Computed values

Calculations on the band of the symmetric B-H stretch of BH2 bonded to Si and Sn (one mode per cell) at the reacting site after the step BH3(g) → BH2* + H* (at the two atoms of one dimer (bare Si and bare Sn)) on clean Si(001)-2×1 (2.4 nm² cell) with rev-vdW-DF2 (remark: not checked against measurements; the product may have lower forms) yield an infrared intensity (per cell, field normal to the surface) of 17 km/mol.

Calculations on the band of the antisymmetric N-C stretch of CH2 bonded to C and N (mixed with the rock of CH3 bonded to C; rock of CH2 bonded to C and N; one mode per cell) at the reacting site after the step O-SiMe3* + SiH2(NEt2)2 → O-SiH2(NEt2)* + SiMe3(NEt2) (earlier: SiMe3(NMe2) binds at O-H and loses NMe2 as HNMe2) on α-cristobalite SiO2(101) with 4.9 single silanols per nm² (1.6 nm² cell) with rev-vdW-DF2 (remark: not checked against measurements; the product may have lower forms) yield an infrared intensity (per cell, field normal to the surface) of 62 km/mol.

Calculations on the band of the Hf-N stretch of N bonded to two C and Hf (mixed with the rock of CH3 bonded to N; 2 modes per cell) at the reacting site after the step N-H* + Hf(NMe2)4 → N-Hf(NMe2)3* + HNMe2 on β-Si$_{3}$N$_{4}$(10$\bar{1}$0) functionalized with NH$_{2}$ at 4.5/nm² and NH at 4.5/nm² (cell area 1.3 nm²) with DFT (PBEsol) (remark: not checked against measurements; the product may have lower forms; less sure, as it couples to atoms that were held; rough, from few k-points) yield an infrared intensity (per cell, summed over both in-plane directions) of 47 km/mol.

With r2SCAN+rVV10, we obtain for the band of the C-H stretch of CH3 bonded to N (the higher in wavenumber of 2 such; 2 modes per cell) at the reacting site before the step SiMe3* → SiMe2* + Me* (earlier: SiMe3(NMe2) dissociates at its bond to NMe2) on bare Ru(0001) (1.0 nm² cell) (remark: not checked against measurements) an infrared intensity (per cell, field normal to the surface) of 42 km/mol.